Simulation summary

HSE06 on r²SCAN geometries run on SiC [F-43m], Si on C's site at the C core of the Lomer edge dislocation, Burgers vector 1/2⟨110⟩, line along ⟨110⟩, glide plane (001), core structure: 5/7 ring, one defect per 12.3 Å of line (remark: the same calculation in r2SCAN missed its lab check in Si; the crystal between the cell's cores is strongly sheared) finished: binding energy to the dislocation (positive if they attract, charge 0) = 2.17 eV, binding energy to the dislocation (positive if they attract, charge +1) = 2.34 eV